[r2SCAN+rVV10 with HSE06 band edges] Zn2SnSe4 [I-4], lithium-for-zinc substitution, Wyckoff 2a (0, 0, 0), at the chemical potential limit that most favors the defect: formation energy with Fermi level in mid gap = 0.28 eV